Computed values

Q: What does LDA give for ZrSn2O6 (P-31m, #162) (remark: without LO-TO splitting)?
A: The top zone-centre optical mode is 721 1/cm.

Q: What does r2SCAN give for baddeleyite-type hafnium(IV) oxide (remark: without LO-TO splitting)?
A: The top zone-centre optical mode is 770 1/cm.
In the lab, it shows a highest zone-centre phonon of 774 cm⁻¹ (monoclinic, highest Raman-active mode, Raman spectroscopy).

Task: estimate the r2SCAN result for BaRh2GeAs (I4mm) (remark: without LO-TO splitting).
Answer: top zone-centre optical mode 260 1/cm

Task: estimate the HSE06 result for ReRh2 (Immm, #71) (remark: without LO-TO splitting).
Answer: top zone-centre optical mode 252 1/cm

Task: estimate the PET-OMat-S (machine-learned potential) result for Ni7Ge (Fm-3m, #225) ((001)-plane biaxial strain: +3.6%) (remark: without LO-TO splitting).
Answer: top zone-centre optical mode 289 1/cm

Q: What does rVV10 give for Ti4STe7 (P3m1, #156) (cell parameters taken from Mo4STe7) (remark: without LO-TO splitting)?
A: The top zone-centre optical mode is 347 1/cm.

Task: estimate the PBEsol result for SrMgIn2Zn2 (P-3m1, #164) (remark: without LO-TO splitting).
Answer: top zone-centre optical mode 182 1/cm

Task: estimate the PET-OMAD-S (machine-learned potential) result for Sr3GaO (Pm-3m, #221) (remark: without LO-TO splitting).
Answer: top zone-centre optical mode 247 1/cm